Calculated properties

Cu2NiO3 (Pmmn), (100) surface, slab: large
functional: r2SCAN
meta-GGA (r2SCAN) adsorption energy for *S: 0.11 eV

SrCu4Si (Cmmm)
functional: r2SCAN
remark: −2.87 eV and −2.71 eV on other faces
meta-GGA (r2SCAN) adsorption energy for *S: -2.04 eV

D03 LaMg3, (100) slab, slab: large
functional: r2SCAN
meta-GGA (r2SCAN) adsorption energy for *S: -3.31 eV

Pd3Se4 (Fd-3m), (111) slab
functional: r2SCAN
meta-GGA (r2SCAN) adsorption energy for *S: 0.03 eV

SrPt3Cu2 (P6/mmm)
functional: r2SCAN
remark: −3.02 eV and −2.85 eV on other faces
meta-GGA (r2SCAN) adsorption energy for *S: -2.29 eV

B20 RhSn, (110) slab, slab: large
functional: r2SCAN
meta-GGA (r2SCAN) adsorption energy for *S: -1.022 eV